| Crystal | Symmetry | Method | Result |
|---|---|---|---|
| Ga3Ag7 | C2/m | SevenNet-0 (machine-learned potential) | shear modulus (Hill average) 7.72 GPa; Young's modulus (Hill average) 22.40 GPa; Poisson's ratio (Hill average) 0.451; longitudinal speed of sound in a polycrystal 3.087 km/s; transverse speed of sound in a polycrystal 0.922 km/s; elastic Debye temperature 120.2 K |
| AgAlS2 (silver aluminium sulfide) | P3m1 | PET-OMat-S (machine-learned potential) | shear modulus (Hill average) 11.00 GPa; Young's modulus (Hill average) 31.48 GPa; elastic constant C11 90.83 GPa; elastic constant C12 76.44 GPa; elastic constant C13 47.09 GPa; elastic constant C33 168.0 GPa |